Computed values

Within r²SCAN, iridium nitride (IrN$_{2}$) [P2$_{1}$/c] (uniaxial strain ε = +0.5% along [010]) is found to have a volume of 9 Å³/atom.
Within PET-OMat-S (machine-learned potential), Ta$_{3}$Ru$_{4}$Zn intermetallic [R$\bar{3}$m] is found to have a volume of 15 Å³/atom.
Ga5Al2P3Sb4 [R3m] (+3% biaxial strain in the (0001) plane) was studied in vdW-DF2, where its volume equals 29 Å³/atom.
Within PET-OMat-S (machine-learned potential), Fe$_{4}$Pt$_{5}$Ni intermetallic [P4/mmm] (at 6 GPa) is found to have a volume of 13 Å³/atom.
CdSnBi$_{2}$ intermetallic [Fm$\bar{3}$m] was studied in PET-MAD-S 1.6 (machine-learned potential), where its volume equals 28 Å³/atom.
Ti5Mo4Cu [P4/mmm] was studied in r²SCAN, where its volume equals 16 Å³/atom.
lanthanum copper zirconium sulfide (La$_{3}$CuZrS$_{7}$) [P6$_{3}$] (ε$_{biax}$ = -2.4% in the (10$\bar{1}$0) plane) was studied in r²SCAN, where its volume equals 24 Å³/atom.
Rh$_{3}$Pt$_{4}$ intermetallic [Immm] (uniaxial strain ε = +2.4% along [001]) was studied in r²SCAN, where its volume equals 15 Å³/atom.